substitutional P on Si sites at the MoSi2(110)/TiN(111) interface (tetragonal MoSi2, N-terminated TiN), one impurity atom per 0.71 nm², near-coincidence match of 4:9 surface cells, in-plane rotation 0.1°, misfit accommodated by straining TiN 0.9% and 0.6%
functional: r²SCAN
remark: not checked against measurements; an idealized interface, with no sites tried inside the TiN; the fracture surfaces are metastable
E_seg,FS (substitutional site in bulk MoSi2, solute on the MoSi2 fracture surface, negative if favourable): -1.51 eV